Calculated properties

alpha-silicon nitride, (10-10) plane strained biaxially by -0.8%; GGA-PBE; lattice constant c: 5.615 Å; density: 3.151 g/cm³; mean distance to the nearest neighbour: 1.733 Å; shortest distance from Si to its first shell of neighbours: 1.725 Å; longest distance from Si to its first shell of neighbours: 1.755 Å; strain normal to the (10-10) plane: 0.513 %; vs experiment: unstrained Si3N4 (alpha, P31c): a = 7.766, c = 5.6 Å; unstrained Si3N4 (α, P31c): density = 3.19 g/cm³